PBE0-1/3 gives tetragonal AgCuGa2Se4 (space group No. 82) (at 4 GPa) an atomic volume of 22 Å³ per atom.
HSE06 predicts that tetragonal FePd5Ru2 (space group No. 139) (remark: not the ground state; doubtful) has an atomic volume of 15 Å³ per atom.
PBEsol gives tetragonal Ge3Pb6Sn (space group No. 119) an atomic volume of 35 Å³ per atom.
PET-OMat-S (machine-learned potential) gives rhombohedral AlZn3 (space group No. 166) (-1.5% biaxial strain in the (0001) plane) an atomic volume of 15 Å³ per atom.